Calculated properties

- CH3CC on Ru(10-15): RPBE//rev-vdW-DF2 (remark: the same calculation in rev-vdW-DF2 missed its lab check) formation energy w.r.t. CH4(g) + H2(g) 2.74 eV
- CC(O)O on Mo(321): RPBE//rev-vdW-DF2 (remark: the same calculation in rev-vdW-DF2 missed its lab check) energy of formation from CH4(g), H2O(g) and H2(g) 2.20 eV
- self-trapped holes (a peroxide at charge +2) in amorphous InGaZnO4 of low density (5.53 g/cm³), on atoms within a few Å of an O site at the top of the valence band, originally bonded to Zn at 1.89 Å, Zn at 1.91 Å, In at 2.13 Å, Fermi level at the conduction band minimum, against the perfect film: r2SCAN meta-GGA (remark: a learned potential made the glass; not checked against measurements, and a related check on crystals missed; one site in one model; the holes would rather be in the valence band) formation energy in charge state +2 3.31 eV